Computed values

r2SCAN+rVV10 run on iron dititanate (FeTi2O5) [P-1], neutral O monovacancy (V_O) (next to 1 Fe and 3 Ti), 32-atom simulation cell, with respect to the elemental phases finished: defect formation energy = 5.5 eV
HSE06 hybrid DFT run on Zr4C2NO [R-3m], neutral O monovacancy (V_O), 32-atom simulation cell, with respect to the elemental phases (remark: doubtful: it includes the strain energy of another functional's geometry) finished: defect formation energy = 4.7 eV
DFT-LDA run on Tl2ScLaSe4 [P2/m], neutral Se monovacancy (V_Se) (next to 1 La, 2 Sc and 3 Tl), 32-atom simulation cell, with respect to the elemental phases (remark: doubtful: it includes the strain energy of another functional's geometry) finished: defect formation energy = 3.4 eV
rVV10 run on O2I [P21/c], neutral O self-interstitial (O_i), 24-atom supercell, O-rich conditions finished: defect formation energy = 0.2 eV
HSE06 hybrid DFT run on Cd3Zr [Pm-3m], neutral C at an interstitial site (C_i), 32-atom supercell, Cd-rich conditions (remark: doubtful: it includes the strain energy of another functional's geometry) finished: defect formation energy = 0.3 eV
TM run on Au2Pd9Pt [P4/mmm], neutral Au monovacancy (V_Au), 24-atom simulation cell, with respect to the elemental phases (remark: doubtful: it includes the strain energy of another functional's geometry) finished: defect formation energy = 2.1 eV
DFT (PBEsol) run on Cd3STe2 [P3m1], neutral Cd monovacancy (V_Cd) (site 6 of 6), 48-atom simulation cell, with respect to the elemental phases finished: defect formation energy = 2.6 eV
DFT (PBEsol) run on Zn5MgO6 [C2/m], neutral antisite Mg on the Zn sublattice (Mg_Zn) (site 3 of 3), 36-atom simulation cell, with respect to the elemental phases finished: defect formation energy = -2.8 eV
DFT (PBEsol) run on Cd2OS [Cmc21], neutral S monovacancy (V_S), 32-atom simulation cell, with respect to the elemental phases finished: defect formation energy = 1.9 eV
HSE06 hybrid DFT run on RhPdBaGe2 [I-4m2], neutral Rh monovacancy (V_Rh), 25-atom simulation cell, with respect to the elemental phases (remark: doubtful: it includes the strain energy of another functional's geometry) finished: defect formation energy = 1.9 eV
DFT (PBEsol) run on NbAlLu2O7 [Cm], neutral O monovacancy (V_O) (site 4 of 5), 33-atom simulation cell, with respect to the elemental phases finished: defect formation energy = 6.0 eV
DFT (PBEsol) run on MoSiC2 [P-4m2], neutral C monovacancy (V_C), 32-atom simulation cell, with respect to the elemental phases finished: defect formation energy = 0.2 eV
PET-OMat-S (machine-learned potential) run on NbTaC2 [P-6m2], neutral C self-interstitial (C_i), 32-atom simulation cell, with respect to the elemental phases finished: defect formation energy = 2.8 eV
mBEEF run on GaIn3Sc2N6 [C2/m], neutral antisite Ga on the In sublattice (Ga_In) (site 1 of 2), 36-atom simulation cell, with respect to the elemental phases (remark: doubtful: it includes the strain energy of another functional's geometry) finished: defect formation energy = -0.5 eV
DFT (PBEsol) run on palladium(II) oxychloride (Pd2OCl2) [I41/amd], neutral Cl monovacancy (V_Cl), 30-atom simulation cell, with respect to the elemental phases finished: defect formation energy = 2.5 eV
HSE06 hybrid DFT run on SnPbLa2O6 [R3], neutral Sn monovacancy (V_Sn), 40-atom simulation cell, with respect to the elemental phases (remark: doubtful: it includes the strain energy of another functional's geometry) finished: defect formation energy = 5.5 eV
HSE06 hybrid DFT run on MgLa2CBi [P4/mmm], neutral C-on-Bi antisite, 40-atom cell, from the pure elements (remark: doubtful: it includes the strain energy of another functional's geometry) finished: defect formation energy = 5.3 eV
r2SCAN+rVV10 run on CoMgB [P4/nmm], neutral Co monovacancy (V_Co), 24-atom simulation cell, with respect to the elemental phases finished: defect formation energy = 2.5 eV
SevenNet-l3i5 (machine-learned potential) run on Sc2TeS [R3m], neutral Te monovacancy (V_Te), 28-atom simulation cell, with respect to the elemental phases finished: defect formation energy = 2.9 eV
SevenNet-0 (machine-learned potential) run on La5Sb3Br [P63/mcm], neutral La monovacancy (V_La) (8-fold site), 36-atom simulation cell, with respect to the elemental phases finished: defect formation energy = 0.7 eV
r2SCAN+rVV10 run on CoC4N2H4Cl2, neutral antisite C on the Cl sublattice (C_Cl) in a sheet, 26-atom simulation cell, with respect to the elemental phases (remark: doubtful: the reference from which the result counts may be unsound) finished: defect formation energy = 4.9 eV
MACE-MPA-0 (machine-learned potential) run on Al6In2AsSb7 [P3m1], neutral Sb monovacancy (V_Sb) (site 5 of 7), 48-atom simulation cell, with respect to the elemental phases finished: defect formation energy = 2.9 eV
r2SCAN meta-GGA run on PtRh3 [I4/mmm], neutral O at an interstitial site (O_i), 32-atom supercell, Pt-rich conditions finished: defect formation energy = 1.4 eV
optPBE-vdW run on Ga2Al2AsSb3 [Cm], neutral Ga interstitial, 48-atom cell, from the pure elements (remark: doubtful: it includes the strain energy of another functional's geometry) finished: defect formation energy = 1.7 eV
PET-OMat-S (machine-learned potential) run on MoWGeSi3 [P4mm], neutral antisite Mo on the W sublattice (Mo_W), 24-atom simulation cell, with respect to the elemental phases finished: defect formation energy = -0.5 eV
HSE06 hybrid DFT run on inverse Heusler Fe2CoSi [F-43m], neutral Si vacancy, 32-atom cell, from the pure elements (remark: doubtful: it includes the strain energy of another functional's geometry) finished: defect formation energy = 1.8 eV
HSE06 hybrid DFT run on Ti2Se3 [P21/m], neutral Se monovacancy (V_Se) (3-fold site), 30-atom supercell, Se-rich conditions (remark: doubtful: it includes the strain energy of another functional's geometry) finished: defect formation energy = 3.3 eV
vdW-DF3-opt1 run on Ni4CaAsP2 [P4/mmm], neutral P monovacancy (V_P), 32-atom simulation cell, with respect to the elemental phases (remark: doubtful: it includes the strain energy of another functional's geometry) finished: defect formation energy = 2.9 eV
MS-PBEl run on SnSb11 [P3m1], neutral Sn monovacancy (V_Sn), 48-atom supercell, Sb-rich conditions (remark: doubtful: it includes the strain energy of another functional's geometry) finished: defect formation energy = 1.7 eV
PET-MAD-S 1.6 (machine-learned potential) run on W3NbSe4Te4 [Pm], neutral Te monovacancy (V_Te) (site 2 of 4), 24-atom simulation cell, with respect to the elemental phases (remark: doubtful: it includes the strain energy of another functional's geometry) finished: defect formation energy = 2.6 eV
DFT (PBEsol) run on Al8As7Sb [Cm], neutral O at an interstitial site (O_i), 48-atom simulation cell, with respect to the elemental phases finished: defect formation energy = -1.8 eV
r2SCAN meta-GGA run on melilite-type MnSr2Si2O7, neutral antisite Sr on the Mn sublattice (Sr_Mn), 48-atom simulation cell, with respect to the elemental phases finished: defect formation energy = -1.5 eV